First-principles data

Within hybrid DFT (HSE06), an Ag atom occupying a Mg lattice site (14-fold site) in Mg4 Zn3 [P6/mmm] (1 in 24) (remark: doubtful: it includes the strain energy of another functional's geometry) is found to have an energy of substitution of -0.19 eV.
Neutral O at an interstitial site in Pd3 Se4 Y1 [Pm-3n] (32-atom cell) was studied in r2SCAN-L (remark: doubtful: the moment doesn't fit the electron count, so bands are partly filled on this k-mesh), where its total spin moment m_s of the cell equals 0.589 μB and its largest atomic spin magnetic moment equals 0.426 μB.
Within HISS, Cu2 O4 Sc1 [C2/c] is found to have a largest atomic spin magnetic moment of 0.737 μB.
Within DFT (PBEsol), a (001) film of F3 Ir2 O2 (about 11 Å thick (on the ordered crystal's own axes), with Br for the outermost F) is found to have a net magnetic moment μ of 0.07 Bohr magnetons per atom.
Within rev-vdW-DF2, H2 Hf2 Pd1 [I4/mmm] is found to have a theoretical E_gap of 0.00 eV.
Within DFT (PBEsol), Hf substituting for Ti (site 2 of 3) in Ti5Al2N3 [R-3m] (1 in 20) is found to have an energy of substitution of 0.46 eV.
Within TM, L12 CoPt3 is found to have a near-Fermi-level density of states (DOS, window half-width ≈ 0.4 eV) of 0.919 states/eV per atom, a spin polarisation near the Fermi level of -19.35 % and a largest atomic spin magnetic moment of 2.112 μB. Experiment gives it an ordered moment of 1.64 μB (Cu3Au type, for Co, atomically ordered).
A Co atom occupying a Pt lattice site (next to 3 Pt and 3 Te) in mitrofanovite Pt3Te4 (1 in 12) was studied in DFT (r2SCAN), where its unit cell dimension a equals 3.998 angstrom, its c equals 36.77 angstrom, its ⟨d_NN⟩ (dopant site, 6-fold coordination) equals 2.564 angstrom and its lattice volume change on a per-atom basis equals -1.004 %.
A Mg atom occupying an In lattice site in Ga5 In2 Sb7 [P1] (1 in 4) was studied in DFT (PBEsol), where its theoretical highest occupied to lowest unoccupied eigenvalue gap equals 0.000 eV.
Within hybrid DFT (HSE06), the (11-20) Be1 Cd1 Hg1 S3 surface [P3m1] (3.9 Å film) is found to have a conduction band minimum below the vacuum level of 3.45 eV.
the (10-10) Cu1 In3 Ir2 Mg3 surface [P-62m] (6.6 Å film) was studied in vdW-DF-cx (remark: doubtful: it includes the strain energy of another functional's geometry), where its surface energy σ equals 1.60 J/m2.
Within vdW-DF3-opt1, the (100) Sc2 Se1 surface [Pnma] (3.6 Å film) is found to have a near-Fermi-level density of states (DOS, window half-width ≈ 0.2 eV) of 1.744 states/eV per atom.